Calculated properties

When chalcopyrite CdSiAs2 (space group I-42d) (-1% biaxial strain in the (100) plane) is calculated with HSE06, the computed min. direct gap is 1.480 eV, the elastic strain energy is 1.558 meV/atom and the average in-plane normal stress (+ tensile, − compressive) is -1.051 GPa. Experiment gives unstrained CdSiAs2 (chalcopyrite, I-42d) a band gap of 1.55 eV (298 K, direct).